Calculated properties

With PBEsol, we obtain for Cs2TlCl3 in Immm, #71 ((001) in-plane biaxial strain of +0.75%) a volume of 37.9 Å³/atom.
With HISS, we obtain for TaGeSi in I4mm a volume of 15.1 Å³/atom.
With PET-OMat-S (machine-learned potential), we obtain for V2Mn3 in Fmmm a volume of 11.7 Å³/atom.
Calculations on Ti2Ta in Cmcm with HSE06 yield a volume of 17.6 Å³/atom.